Calculated properties

A bismuth-on-selenium substitution (Bi_Se) (next to 3 W) in trigonal WMoS3Se (space group #156) (25% Bi-doped) was studied in PBE+D3(BJ) (remark: doubtful), where its net magnetic moment of the simulation cell (spin only) equals 0.188 μB and its maximum local spin moment equals 0.084 μB.